Computed values

r2SCAN+rVV10 gives initially bare Cu(100), after adsorbing 1.0 N per nm² (1.01 nm² cell) (remark: from a provisional projection) a mean N-Cu ICOHP (added N bonded to 5 Cu) of -2.40 eV and a mean N-Cu bond order ICOBI (added N bonded to 5 Cu) of 0.31.